rev-vdW-DF2 gives a single antimony atom substituted into the ruthenium lattice 0.7 Å beneath the (10-10) face (Sb moves off-site on relaxation) (remark: this method missed its lab check on pure metals) an E_form(Sb_Ru) with respect to SbH3(g) − 3/2 H2(g) and solid Ru of -2.98 eV and a segregation energy relative to the equivalent site 4.6 Å below the surface (negative if this site is favored) of -2.56 eV.